crystal & space group & system & theory & remark & result \\
\hline
CsHg$_{8}$ & #139 & (110)-oriented surface & r²SCAN & - & WF 3.37 eV \\
SrLaTe$_{2}$ & #164 & wavelength: 633, thickness: 10 & r²SCAN & - & minimum plasma energy over polarizations 0.42 eV; plasma frequency anisotropy ω$_{p}$,mid/ω$_{p}$,max along the principal axes 1; transparency bandwidth above the lowest plasmon energy 0.00 eV; reflectance at 633 nm 14 %; −ε′/ε″ (633 nm) 0.00; color coordinate L* 42 \\
MgSiAsP & #24 & - & HSE06, with r2SCAN's spin-orbit correction & - & computed bandgap of the PV cell absorber 1.83 eV \\
Mg$_{2}$TeSe & #160 & - & r2SCAN+rVV10 & - & formation energy from the elements -1.21 eV/atom \\
MgFeGaO$_{4}$ & #91 & - & r2SCAN+U & - & G 95 GPa; Young's modulus 245 GPa \\
Dy3Co6Ge5 & Immm & - & r2SCAN+DMFT at 600 K with a fixed double counting, paramagnetic & 4f levels left out; 4f moments left out & DMFT bandgap E$_{g}$ in the PM phase 0.0 eV; DMFT mass enhancement 1.49; equal-time local moment from DMFT 1.469 μB; local magnetic moment at long times in dynamical mean-field theory 0.43 μB \\
YAlSi & #63 & - & r²SCAN & - & G 69 GPa; Young's modulus 166 GPa \\
LiAsO$_{3}$ & #161 & - & r²SCAN & - & magnetic moment 0.00 μB per atom \\